First-principles data

- Y3PdSi2 (space group Pnma, No. 62): DFT (r2SCAN) magnetic moment 0.00 μ_B/atom
- Ba3Zn (space group P4/mmm): DFT (r2SCAN) magnetic moment 0.00 μ_B/atom
- V3PtC (space group R-3m, No. 166): DFT (r2SCAN) magnetic moment 0.00 μ_B/atom
- Ti2CoAl (space group I4/mmm): DFT (r2SCAN) magnetic moment 0.15 μ_B/atom
- ZrCl3 (space group P63/mcm): revPBE (remark: it relaxed far from the starting structure) magnetic moment 0.00 μ_B/atom
- Y3Al3Si (space group Imm2): DFT (r2SCAN) magnetic moment 0.00 μ_B/atom
- La4CoC (space group P2/m, No. 10): r²SCAN+rVV10 magnetic moment 0.00 μ_B/atom
- ordered Hf2.5Ti0.5Fe2 (space group P4/mmm, No. 123): DFT (r2SCAN) magnetic moment 0.03 μ_B/atom
- RbAuNpSe3 (space group Cmcm, No. 63): r²SCAN+rVV10 magnetic moment 0.00 μ_B/atom
- CsUS2 (space group P6_3/mmc, No. 194): r²SCAN+rVV10 magnetic moment 0.75 μ_B/atom
- Cs2LiMn(CN)6 (space group C2/m): DFT (r2SCAN) magnetic moment 0.12 μ_B/atom
- TlPu3O9 (space group Cmmm, No. 65): DFT (r2SCAN) magnetic moment 0.00 μ_B/atom
- Sr3GaAl (space group Pmmn, No. 59): DFT (r2SCAN) magnetic moment 0.00 μ_B/atom
- Fe3(AsO4)2(O2)4 (space group P-1, No. 2): r²SCAN+U magnetic moment 0.00 μ_B/atom
- Tl6MoBr12 (space group P-1): r²SCAN+rVV10 magnetic moment 0.00 μ_B/atom
- hcp Dy (space group P63/mmc): r²SCANh (remark: 4f moments left out) magnetic moment 0.67 μ_B/atom [experiment: saturation moment per atom 10.2 μB (extrapolated to 0 K)]
- MnRuO4 (space group I4_1md, No. 109): r²SCAN+U magnetic moment 0.00 μ_B/atom
- RbNa2CrF8 (space group P-1, No. 2): r²SCAN+U magnetic moment 0.17 μ_B/atom
- K5UO6 (space group C2/m, No. 12): DFT (r2SCAN) magnetic moment 0.00 μ_B/atom
- La2Y2Ge2N (space group I4/mmm, No. 139): DFT (r2SCAN) magnetic moment 0.00 μ_B/atom
- Cr(O2)F2 (space group C2/m, No. 12): r²SCAN+rVV10 magnetic moment 0.00 μ_B/atom
- Ti3RhPd2 (space group Pmmm, No. 47): DFT (r2SCAN) magnetic moment 0.35 μ_B/atom
- Y2Co7 (space group R-3m): DFT (r2SCAN) magnetic moment 1.15 μ_B/atom [experiment: Y2Co7 (phase not stated): saturation moment per atom 0.822 μB]
- CaY3Ti4O12 (space group P1): r²SCAN+U magnetic moment 0.15 μ_B/atom
- La3CoInS7 (space group P6_3, No. 173): DFT (r2SCAN) magnetic moment 0.00 μ_B/atom
- Sc4RuAg (space group P4/mmm, No. 123): DFT (r2SCAN) magnetic moment 0.39 μ_B/atom
- monoclinic CuO (space group C2/c): B3LYP (remark: in its own antiferromagnetic order) magnetic moment 0.00 μ_B/atom
- Ba2Zn2I (space group R-3m, No. 166): r²SCAN+rVV10 magnetic moment 0.00 μ_B/atom
- HfFeCoGa (space group F-43m, No. 216): DFT (r2SCAN) magnetic moment 0.04 μ_B/atom
- Ca6TeS4 (space group Cmcm, No. 63): r²SCAN+rVV10 magnetic moment 0.00 μ_B/atom
- Rb2KHg3F12 (space group P-1, No. 2): DFT (r2SCAN) magnetic moment 0.06 μ_B/atom
- Ba2BiF8 (space group Imm2, No. 44): DFT (r2SCAN) magnetic moment 0.00 μ_B/atom